RPBE predicts that C at the (10-11)[1-210] symmetric tilt grain boundary in hcp Ru (1.52 solute atoms per nm²) (remark: the same calculation in r2SCAN missed its lab check) has an E_seg at the most stable site (reference: most stable site in bulk Ru, negative = bound) of -0.38 eV.